Simulation summary

* one C atom on free-standing graphene with a Stone-Wales defect: HSE06-D3(BJ) on r2SCAN+rVV10 geometries (remark: r2SCAN+rVV10 missed the one such barrier measured; bonds of the sheet break open; changing places with one of the sheet's atoms may be far easier; partly strain, at r2SCAN+rVV10's lattice constant) relative energy ΔE at the permeation TS (vs. free atom) -3.02 eV, transmission transition-state energy referenced to the adsorbed atom on the undefected layer -2.05 eV